Calculated properties

When Ag2W5Mg3 in #123 is calculated with r2SCAN, the formation energy from the elements is 0.61 eV per atom. We ran r2SCAN on SnGaTi in #139 and found that its mean atomic volume is 19.2 A^3/atom. When WTaFeMnSr2Ba2O12 in #9 is calculated with r2SCAN, the maximum altermagnetic splitting ΔE_max is 0.40 eV, the average altermagnetic (AM) splitting of opposite-spin bands is 0.121 eV and the altermagnetic (AM) stabilisation energy ΔE = min(E_non-AM) − min(EAM) is 20.3 meV per magnetic atom. When Pd2V in #71 is calculated with r2SCAN, the B0 is 178 GPa. When Zn3PtPdIrCoCr in #51 is calculated with r2SCAN, the net magnetization is 0.00 μB/atom. We ran r²SCAN+rVV10 on AlRuMnTi (110) in #216 and found that its E_vac − EF is 4.59 eV. When CuFe3O5 in P-62m is calculated with r²SCAN+U, by a search for non-collinear orders, the M_tot (noncollinear) is 0.00 μB per formula unit. When Cr2NbO6 in Pbcn is calculated with r²SCAN+U, the net magnetization is 0.56 μB/atom.